DFT results

An H atom (neighbours Ga at 1.88 Å (which has 3 O), In at 2.38 Å (5 O); nearest O at 2.54 and 2.55 Å; H at 0.936 Å) at an O vacancy holding two H (charge +1; as H2; the missing O was bonded to 1 In and 2 Ga; nearest metals Ga at 1.9 Å, Ga at 2.2 Å, In at 2.4 Å, Ga at 3.3 Å and Ga at 3.6 Å) in amorphous ternary oxide containing indium and gallium in a mole ratio of 1 to 5 was studied in HSE06 on r2SCAN geometries (remark: a learned potential made the glass; this form is never the stable one in HSE06), where its net s spin on the atom (in its PAW sphere) equals 0.070 electrons.
Within r2SCAN+rVV10 with spin–orbit coupling, Br adsorbed on free-standing single-layer 2H-WS₂ (remark: such values missed their lab check) is found to have a transition level above valence band (+1/0) of -0.31 eV, a transition level below conduction band (+1/0) of 2.02 eV, a transition level relative to the vacuum level (+1/0) of -6.03 eV, a transition level above valence band (0/-1) of 1.00 eV, a transition level below conduction band (0/-1) of 0.71 eV and a transition level relative to the vacuum level (0/-1) of -4.73 eV.
Within HSE06 (partly with r2SCAN force constants) + T-matrix and Boltzmann transport, O-site C in α-aluminum(III) oxide in #167 (charge -2, no free-carrier scattering, 1e20 defects/cm³) (remark: the same calculation in r2SCAN missed its lab check on dopants that give free carriers; the defect's scattering is probably a little low; the change in the bonds probably reaches beyond the atoms calculated) is found to have a mean phonon-defect scattering rate from the force-constant change alone (2 THz) of 0.46 ns⁻¹, a mean phonon-defect scattering rate from the force-constant change alone (3 THz) of 2.4 ns⁻¹, a mean phonon-defect scattering rate from the force-constant change alone (4 THz) of 8.5 ns⁻¹, a mean phonon-defect scattering rate from the force-constant change alone (6 THz) of 130 ns⁻¹, a mean phonon-defect scattering rate from the force-constant change alone (8 THz) of 150 ns⁻¹ and a mean phonon-defect scattering rate from the force-constant change alone (12 THz) of 170 ns⁻¹.
Within r2SCAN on HSE06 geometries, Si-site Al neighboring an O interstitial in beta-trisilicon tetranitride in #176 (charge 0, spin 1/2, about C1 symmetry, nucleus: O with 1 N at 1.44 Å and 1 Al at 1.99 Å, part of the defect and with the most spin) is found to have a quadrupole coupling eQVzz/h of ¹⁷O of 13.7 MHz and a net spin on the atom (in its Voronoi cell) of 0.418 electrons.
the 180° DW on (010) in o-ZrO₂ (Pca21) (with the tetragonal pattern kept and the polar layers in register) was studied in HSE06 on r2SCAN+rVV10 geometries (remark: not checked against measurements), where its wall energy equals 284.4 mJ/m² and its barrier for the whole wall to move one step (with oxygen crossing the cation plane) equals 496.7 mJ/m².
A H interstitial in monoclinic ordered Hf₀.₅Zr₀.₅O₂ in #7 (polar orthorhombic phase, Hf and Zr in alternate (001) planes, charge -1, C1 symmetry) was studied in RPBE at r2SCAN's lattice, where its bond length H-Zr (at the defect, 96-site cell, one k-point) equals 1.948 Å.
H_i in a-In-Zn-O (In:Zn = 1:5) (charge +1, as a hydroxyl whose O is bonded to Zn at 1.99 Å, Zn at 2.00 Å, In at 2.19 Å, with the next O 1.54 Å from H) was studied in r2SCAN (remark: a learned potential made the glass; this method's wavenumbers just missed their lab check), where its harmonic O-H stretch wavenumber equals 2765 cm-1, its O-H bond length equals 1.011 Å and its Bader charge of H equals 0.63 e.
The reaction [C2H3O2]* + Ru(tmm)(CO)3 → [C2H3O2]Ru(tmm)(CO)2* + CO (Ru(tmm)(CO)3 = tricarbonyl(trimethylenemethane)ruthenium) at a full inhibitor layer of acetic acid (bound by AcOH + OH* → C2H3O2* + H2O; 3.9 per nm²) on OH-terminated amorphous Ta₂O₅ (4.7 OH nm⁻²) (1.27 nm² cell) was studied in HSE06-D3(BJ)//r2SCAN+rVV10 (remark: not checked against measurements; from a constrained structure, not a true saddle; one patch of a glass that a learned potential made; the slab has a lower form), where its transition-state energy (relative to the separated reactants) equals 1.11 eV and its activation barrier (from the adsorbed state) equals 2.00 eV.
the gas-phase reaction Ru(C6H6)(dmbd) → Ru(C6H6) + dmbd (dmbd: 2,3-dimethylbutadiene) was studied in PBE0-D3(BJ) (remark: not checked against measurements), where its bond dissociation enthalpy at 298 K equals 347.3 kJ/mol and its reaction entropy at 298 K and 1 bar equals 196 J/(mol K).
Within r2SCAN-D4//ωB97X-D3(BJ), the gas-phase electron-impact dissociative ionization IrCl₃Br + e⁻ → Br⁺ + IrCl₃ + 2e⁻ (remark: not checked against measurements; includes a large, rough spin-orbit shift; a ground state's spin is unsure) is found to have a thermochemical threshold energy at 0 K of 13.96 eV.
The etch step (*O)3Si(CH3) + HCl(g) → (*O)3SiCl + CH4(g) (HCl replacing CH3) on amorphous SiO₂ surface bearing 4.1 Si-CH₃ groups per square nanometer (at the Si that starts bonded to O at 1.62, O at 1.64, O at 1.67 and C at 1.85 Å, whose 1.85 Å bond breaks, 1.45 nm² cell) was studied in HSE06-D3(BJ)//r2SCAN+rVV10 (remark: not checked against measurements; one patch of a glass that a learned potential made; one site of one small amorphous model), where its adsorption energy before reaction (negative if bound) equals -0.33 eV.
Mg-Si co-doped wurtzite AlN with 25% Mg and 25% Si on the cation sites (stress-free, one quasi-random Al24Mg12Si12N48 cell) was studied in r2SCAN+rVV10, where its effective coordination number of N equals 3.5 and its mean bond length of N equals 1.859 Å.